Simulation summary

AM05 gives wurtzite CdS in P6$_{3}$mc, no. 186 (-2% uniaxial strain along [0001]) a computed VBM–CBM gap of 1.21 eV. In experiments on unstrained CdS (greenockite, P63mc), the band gap is 2.4 eV.
HSE06+D3(BJ) predicts that Sb$_{2}$Se$_{3}$ in C2/m, no. 12 has a computed VBM–CBM gap of 0.35 eV. Measurements on Sb2Se3 (phase not stated) find a band gap of 1.2 eV (direct, approximate).
N12 predicts that Ba$_{2}$ZnF$_{6}$ in P$\bar{3}$m1, no. 164 (+1.5% uniaxial strain along [0001], other dimensions held) has a computed VBM–CBM gap of 6.40 eV.
PBEsol0 gives ordered In$_{0.5}$Ga$_{0.5}$P$_{0.25}$As$_{0.75}$ in R3m, no. 160 a computed VBM–CBM gap of 1.01 eV.
r²SCAN gives Ag$_{2}$HgSnS$_{2}$Te$_{2}$ in Fmm2, no. 42 a computed VBM–CBM gap of 0.00 eV.
r²SCAN+rVV10 predicts that Ba$_{2}$SrTl$_{3}$S$_{3}$Cl$_{3}$ in Cm, no. 8 has a computed VBM–CBM gap of 2.99 eV.
GW (G0W0 from HSE06) predicts that Rb$_{2}$LiAlF$_{6}$ in Fm$\bar{3}$m, no. 225 has a computed VBM–CBM gap of 12.26 eV.
PBEsol predicts that BeMg2Zn2Te5 in R3m (-1.2% uniaxial strain along [1-100]) has a computed VBM–CBM gap of 1.58 eV.
HSE12 gives WVRh$_{6}$ in P$\bar{6}$m2, no. 187 a computed VBM–CBM gap of 0.00 eV.
BEEF-vdW gives Cd$_{6}$ZnS$_{7}$ in R3m, no. 160 a computed VBM–CBM gap of 1.25 eV.
HLE17 gives B$_{5}$P$_{2}$AsBi$_{2}$ in C2, no. 5 a computed VBM–CBM gap of 1.44 eV.
HSE06 gives NiAs-type SnCu (+2% biaxial strain in the (0001) plane, other dimensions held) a computed VBM–CBM gap of 0.00 eV.
QSGW predicts that Ag$_{2}$ZrF$_{6}$ in P$\bar{3}$1m, no. 162 has a computed VBM–CBM gap of 7.30 eV.
SG4 gives Mo$_{2}$H in I4$_{1}$/amd, no. 141 a computed VBM–CBM gap of 0.00 eV.
r²SCAN+SOC predicts that Ta$_{2}$WSi$_{6}$ in C222, no. 21 has a computed VBM–CBM gap of 0.00 eV.
TASK gives anatase TiO$_{2}$ in I4$_{1}$/amd, no. 141 (+1.5% uniaxial strain along [110]) a computed VBM–CBM gap of 2.93 eV. In the lab, unstrained TiO2 (anatase, I41/amd) shows a band gap of 3.2 eV (bulk value).